First-principles data

At the transition-state theory on ωB97M-V//r2SCAN+rVV10 level, the reaction Ru(tmm)(CO)3 → Ru(tmm)(CO)2* + CO (Ru(tmm)(CO)3 = tricarbonyl(trimethylenemethane)ruthenium) at a full inhibitor layer of HCOOH (bound by HCOOH + OH* → CHO2* + H2O; 4.1 per nm²), less one molecule per cell, on OH-terminated amorphous SiO2 (4.1 OH nm⁻²) (10 Pa gas pressure, 1.45 nm² cell) (remark: not checked against measurements; one patch of a glass that a learned potential made; the slab has a lower form; with estimated vibrations) shows a log10 of the first-order rate constant for reaction of the adsorbed species, in s⁻¹, at 250 °C of -4.1.